CdHgAsI (space group R3m, No. 160), (11-20) face, 4.4 Å film
functional: MACE-MPA-0 (machine-learned potential)
surface energy σ: 0.03 J m-2

Hf2Zr4C3N3 (space group C2/m, No. 12), (1 0 0) face, 14.7 Å film
functional: PBE
surface energy σ: 3.05 J m-2

CsO3Cl (space group Pmn21, No. 31), (1 0 0) face, 9.8 Å film
functional: PW91
remark: doubtful: it includes the strain energy of another functional's geometry
surface energy σ: 0.20 J m-2

Mg2Sn3O8 (space group C2/m), (100) surface, 9.9 Å film
functional: PBE+D3(BJ)
remark: doubtful: it includes the strain energy of another functional's geometry
surface energy σ: 0.86 J m-2

TiMoFe2 (space group P4/mmm, No. 123), (1 1 0) face, 4.2 Å film
functional: PET-OMat-S (machine-learned potential)
surface energy σ: 2.31 J m-2

ZnSe (zinc(II) selenide), (1 1 0) face, 6.0 Å film
functional: PET-OMat-S+D3(BJ) (machine-learned potential)
surface energy σ: 0.57 J m-2
experiment: surface energy = 0.6 J/m² ((110) face, fracture energy, fracture experiments)

LaIr2As2 (space group P4/nmm, No. 129), (1 0 0) face, 6.5 Å film
functional: PW91
remark: doubtful: it includes the strain energy of another functional's geometry
surface energy σ: 1.00 J m-2

PtBi2 (space group I4/mmm), (100) surface, 5.1 Å film
functional: PBE
surface energy σ: 0.60 J m-2

MgAgSb (space group F-43m), (110) surface, 6.9 Å film
functional: r²SCAN
remark: doubtful: it includes the strain energy of another functional's geometry
surface energy σ: 0.71 J m-2

corundum-type In2O3 (space group R-3c), (0001) surface, 12.1 Å film
functional: LAK
remark: doubtful: it includes the strain energy of another functional's geometry
surface energy σ: 1.47 J m-2

cubic boron arsenide, (1 1 0) face, 15.3 Å film
functional: PET-OMAD-S+D3(BJ) (machine-learned potential)
surface energy σ: 2.06 J m-2

orthorhombic tridymite (silicon dioxide) (space group C2221, No. 20), (1 1 0) face, 13.2 Å film
functional: PBE
surface energy σ: 1.72 J m-2
experiment: SiO2 (amorphous): mean surface energy = 0.259 J/m² (296 K, surface enthalpy, dried precipitated silica gel, heat of solution calorimetry)

fluorite-type CoSi2 (space group Fm-3m), (111) surface, 18.4 Å film
functional: PBE
remark: doubtful: it includes the strain energy of another functional's geometry
surface energy σ: 1.49 J m-2

YAlN2 (space group R-3m, No. 166), (11-20) face, 9.6 Å film
functional: PET-MAD-S 1.6+D3(BJ) (machine-learned potential)
surface energy σ: 2.08 J m-2

WTa2 (space group Fmmm), (010) surface, 11.5 Å film
functional: PBE
remark: doubtful: it includes the strain energy of another functional's geometry
surface energy σ: 2.75 J m-2

Mg2ZnPd (space group Fm-3m, No. 225), (1 1 0) face, 4.6 Å film
functional: PBE
surface energy σ: 0.85 J m-2